Calculated properties

The ligand transfer O* + Htfac → O-H* + tfac* (tfac = trifluoroacetylacetonate), which hands tfac to a top Zn atom (originally bonded to 3 O) on ZnO(10-10) (wurtzite, P6_3mc, bare surface) (simulation cell with a 1.34 nm² cross-section parallel to the surface) was studied in r2SCAN+rVV10 (remark: the saddle covers only a later part of the step; the saddle may be that of another motion), where its interatomic O-Zn distance in the activated complex (bond made by the reaction) equals 3.26 Å, its interatomic H-O distance in the activated complex (bond made by the reaction) equals 0.99 Å, its hydrogen-oxygen distance in the transition-state geometry, for the bond that breaks equals 2.32 Å and its lower bound for the TS imaginary mode (magnitude) equals 38 cm⁻¹.